Compound; Symmetry; Case; Method; Remark; Result; lab value
orthorhombic Cu2CdSnSe4 (copper cadmium tin selenide); Ama2; -; PET-OMAD-S (machine-learned potential); -; "G_VRH 15.05 GPa; E_VRH 41.40 GPa; highest Γ-point phonon frequency of the simulation cell 222.3 cm^-1; energy relative to the I-4 ordering 56.24 meV per atom; Poisson's ratio (Voigt–Reuss–Hill average) 0.376; isotropic aggregate VP 3.604 km/s"; -
rhombohedral ZnGd3O; R-3m; on the lattice of MgGd3O; SevenNet-0 (machine-learned potential); -; "G_VRH 24.45 GPa; E_VRH 61.25 GPa; C11 72.46 GPa; C12 23.76 GPa; C13 27.73 GPa; C33 68.26 GPa"; -
cubic Sr3CdO4; Pm-3m; -; GGA-PBEsol; -; "G_VRH 59.32 GPa; E_VRH 148.7 GPa; C11 194.6 GPa; C12 53.65 GPa; C44 52.85 GPa"; -
tetragonal NbSbO5; P4/nmm; -; PET-MAD-S 1.6 (machine-learned potential); -; "G_VRH 45.00 GPa; E_VRH 117.5 GPa; C11 188.9 GPa; C12 92.06 GPa; C13 60.41 GPa; C33 131.0 GPa"; -
rhombohedral CO2 (carbon dioxide); R-3m; -; SevenNet-0+D3(BJ) (machine-learned potential); -; "G_VRH 6.86 GPa; E_VRH 17.90 GPa; C11 29.52 GPa; C12 12.66 GPa; C13 4.86 GPa; C33 33.70 GPa"; CO2 (solid, Pa-3): Young's modulus 13.12 GPa (80 K)
D019 Mn3Ga; P6_3/mmc; -; MACE-MPA-0 (machine-learned potential); -; "G_VRH 60.10 GPa; E_VRH 145.4 GPa; C11 188.6 GPa; C12 76.86 GPa; C13 9.76 GPa; C33 187.8 GPa"; -
Ba2Pb4TiO8; I4/mmm; -; MACE-MPA-0 (machine-learned potential); -; "G_VRH 37.24 GPa; E_VRH 97.51 GPa; C11 147.1 GPa; C12 62.35 GPa; C13 52.25 GPa; C33 139.9 GPa"; -
tetragonal Ti4FePd3; P4/mmm; -; SevenNet-0 (machine-learned potential); -; "G_VRH 24.86 GPa; E_VRH 70.88 GPa; C11 171.0 GPa; C12 144.6 GPa; C13 151.3 GPa; C33 199.7 GPa"; -
monoclinic Ti2InTe4; P2/m; -; HSE; -; "G_VRH 17.30 GPa; E_VRH 43.06 GPa; Poisson's ratio (Voigt–Reuss–Hill average) 0.244; isotropic aggregate VP 3.034 km/s; polycrystalline transverse sound velocity 1.764 km/s; elastic Debye temperature θD 186.0 K"; -
W2Co4CuNi; P4/nmm; -; MACE-MPA-0 (machine-learned potential); -; "G_VRH 116.9 GPa; E_VRH 304.3 GPa; C11 350.9 GPa; C12 208.7 GPa; C13 205.1 GPa; C33 362.8 GPa"; -
monoclinic FeCo2Ni; P2/m; -; SevenNet-l3i5 (machine-learned potential); -; "G_VRH 68.02 GPa; E_VRH 178.3 GPa; Poisson's ratio (Voigt–Reuss–Hill average) 0.311; isotropic aggregate VP 5.359 km/s; polycrystalline transverse sound velocity 2.807 km/s; elastic Debye temperature θD 418.1 K"; -
orthorhombic Ru2PtNiSi4; Amm2; -; PET-OMat-S (machine-learned potential); -; "G_VRH 68.64 GPa; E_VRH 184.2 GPa; Poisson's ratio (Voigt–Reuss–Hill average) 0.342; isotropic aggregate VP 5.667 km/s; polycrystalline transverse sound velocity 2.780 km/s; elastic Debye temperature θD 392.5 K"; -
Mn5V3; Cmmm; -; MACE-MPA-0 (machine-learned potential); -; "G_VRH 89.70 GPa; E_VRH 233.9 GPa; Poisson's ratio (Voigt–Reuss–Hill average) 0.303; isotropic aggregate VP 6.500 km/s; polycrystalline transverse sound velocity 3.452 km/s; elastic Debye temperature θD 504.6 K"; -
trigonal Ga3PAs2; P-3m1; on the lattice of In3PAs2; GFN1-xTB (tight binding); -; "G_VRH 27.72 GPa; E_VRH 73.17 GPa; C11 103.8 GPa; C12 50.18 GPa; C13 49.54 GPa; C33 103.3 GPa"; -
FeRh4ZnCd2; P4/mmm; -; MACE-MPA-0 (machine-learned potential); not the ground state; "G_VRH 48.64 GPa; E_VRH 131.8 GPa; C11 236.1 GPa; C12 83.55 GPa; C13 132.7 GPa; C33 188.9 GPa"; -
NiAs-type AlAs; P63/mmc; -; GFN1-xTB (tight binding); doubtful: it relaxed to a cell whose proportions differ from the given one's by over 8%; "G_VRH 22.54 GPa; E_VRH 62.16 GPa; C11 103.5 GPa; C12 82.91 GPa; C13 57.87 GPa; C33 169.8 GPa"; AlAs (F-43m): shear modulus 42.4 GPa, Young's modulus 116 GPa